DFT results

According to r2SCAN, ordered Sr₀.₅Ca₀.₅ZnSi (P3̄m1) has a ρ of 3.889 g/cm³, an average nearest-neighbour interatomic distance of 2.715 angstrom, an a-axis lattice constant of 4.237 angstrom, a unit-cell parameter c of 8.642 angstrom and a Ca-site bond length averaged over the 12 nearest neighbours of 3.185 angstrom. According to r2SCAN, SrMg₂P₂O₈ (R3̄) has a ρ of 3.704 g/cm³, an average nearest-neighbour interatomic distance of 1.714 angstrom, an a-axis lattice constant of 4.823 angstrom, a unit-cell parameter c of 21.78 angstrom and a Sr-site bond length averaged over the 12 nearest neighbours of 2.875 angstrom. At the r2SCAN level, ZrCuAl₂ (Cmcm) shows a ρ of 5.346 g/cm³, an average nearest-neighbour interatomic distance of 2.587 angstrom, an a-axis lattice constant of 4.010 angstrom, a b of 9.801 angstrom, a unit-cell parameter c of 6.598 angstrom and a Cu-site bond length averaged over the 9 nearest neighbours of 2.635 angstrom. At the HSE06 level, Na4CsI5 (Immm) shows a ρ of 3.580 g/cm³, an average nearest-neighbour interatomic distance of 3.242 angstrom, an a-axis lattice constant of 4.676 angstrom, a b of 7.091 angstrom, a unit-cell parameter c of 24.04 angstrom and a Cs-site bond length averaged over the 6 nearest neighbours of 3.666 angstrom.